Calculated properties

a bilayer of H-MoSTe (S-Mo-Te from the bottom) on MoSe2 in AbA AbA stacking, sites lettered from the bottom, anions in capitals, strained to a common lattice by rev-vdW-DF2 (remark: not checked against measurements) → potential step (top vacuum minus bottom vacuum) 1378.0 mV
the reaction CH2CH* + O* → C2H2* + OH* on W(110) by optB88-vdW//rev-vdW-DF2 (remark: the same calculation in rev-vdW-DF2 missed its lab check; a lower path, on which other bonds change too, may exist) → energy barrier measured from the isolated adsorbed reactants 1.40 eV